Calculated properties

With DFT-HSE06, we obtain for Ti5CrRh4 in P4/mmm (remark: doubtful: it includes the strain energy of another functional's geometry) an E_f of -0.69 eV atom⁻¹. With PET-OMat-S (machine-learned potential), we obtain for ScCo6Ge4Si2 in P6/mmm an E_f of -0.43 eV atom⁻¹. With BLYP, we obtain for LaGaTeSe in Pm an E_f of -1.27 eV atom⁻¹. With DFT-r2SCAN, we obtain for Ni4Co2AuIn3 in Pm an E_f of 0.06 eV atom⁻¹. With DFT-r2SCAN, we obtain for MgIrZn2 in I4/mmm an E_f of -0.33 eV atom⁻¹. Calculations on BaSrCdHg3 in R3m with AM05 (remark: doubtful: it includes the strain energy of another functional's geometry) yield an E_f of -0.40 eV atom⁻¹. In experiments on CuAl2O4 (Fd-3m), the formation enthalpy is -1823 kJ/mol (298 K). Calculations on copper aluminate (CuAl2O4) in Fd-3m with AM05 (remark: doubtful: it includes the strain energy of another functional's geometry) yield an E_f of -2.18 eV atom⁻¹. Calculations on AgAlSiTe2Se2 in C2 with DFT (LDA) (remark: doubtful: it includes the strain energy of another functional's geometry) yield an E_f of -0.31 eV atom⁻¹. Calculations on Al4Co4Ni4Cu3Ag in Immm with MACE-MPA-0 (machine-learned potential) yield an E_f of -0.20 eV atom⁻¹. With DFT-HSE06, we obtain for Pt4In in Imma (remark: doubtful: it includes the strain energy of another functional's geometry) an E_f of -0.37 eV atom⁻¹. Calculations on V4ZnGeC2 in P-6m2 with DFT-r2SCAN yield an E_f of -0.50 eV atom⁻¹. Calculations on Hf4TiC2N3 in Immm with r2SCAN+SOC (remark: doubtful: it includes the strain energy of another functional's geometry) yield an E_f of -1.61 eV atom⁻¹. Calculations on LaBi2Sb2 in Cmcm with DFT (LDA) yield an E_f of -0.47 eV atom⁻¹. Calculations on Rb4SSe in P4/mmm with PET-OMat-S+D3(BJ) (machine-learned potential) yield an E_f of -1.10 eV atom⁻¹. Calculations on IrFe6Ru2 in Immm with DFT-PBEsol (remark: doubtful) yield an E_f of 0.06 eV atom⁻¹. Calculations on SrLaCoH6 in F-43m with DFT-PBEsol yield an E_f of -0.55 eV atom⁻¹. With rVV10, we obtain for a two-dimensional structure of Pb3CdSSe3 in Imm2 (1L) an E_f of -0.38 eV atom⁻¹. Calculations on CsRbPdSe2 in Imm2 with DFT-HSE06 (remark: doubtful: it includes the strain energy of another functional's geometry) yield an E_f of -1.03 eV atom⁻¹. Calculations on FePt2Pd2Ni3 in P2/m with DFT-HSE06 yield an E_f of -0.33 eV atom⁻¹. Calculations on Mg5Se4Te in I4/m with DFT-r2SCAN yield an E_f of -1.34 eV atom⁻¹. Calculations on HfAu5 in Cmmm with SevenNet-l3i5 (machine-learned potential) yield an E_f of -0.31 eV atom⁻¹. Calculations on AlIn3AsSb3 in Cm with OFR2 yield an E_f of -0.22 eV atom⁻¹. With DFT-PBEsol, we obtain for Ba3RhC3N3 in P63/m an E_f of -0.64 eV atom⁻¹. With HSE06+D3(BJ), we obtain for TiTe5 in Cmcm (remark: doubtful: it includes the strain energy of another functional's geometry) an E_f of -0.38 eV atom⁻¹. Calculations on Mg3Ir2CuIn3 in P-62m with PET-MAD-S 1.6 (machine-learned potential) yield an E_f of -0.26 eV atom⁻¹. With DFT-PBEsol, we obtain for Ag2B2SSe3 in C2 an E_f of -0.12 eV atom⁻¹. With DFT-PBEsol, we obtain for Mn7As4 in P-6m2 an E_f of -0.17 eV atom⁻¹. With MACE-MPA-0 (machine-learned potential), we obtain for SrSnS2 in P21/m an E_f of -1.28 eV atom⁻¹. Calculations on Au7CuAl2 in I4/mmm with PET-OMAD-S (machine-learned potential) (remark: doubtful: it relaxed to a cell whose proportions differ from the given one's by over 8%) yield an E_f of -0.17 eV atom⁻¹. Calculations on Ba2Pd4AuSn3 in P-4m2 with DFT-PBEsol yield an E_f of -0.67 eV atom⁻¹. With rev-vdW-DF2, we obtain for AgAuB2O4 in C2 an E_f of -1.51 eV atom⁻¹. Calculations on NiAuZn3 in P21/m with DFT-HSE06 (remark: doubtful: it includes the strain energy of another functional's geometry) yield an E_f of -0.18 eV atom⁻¹.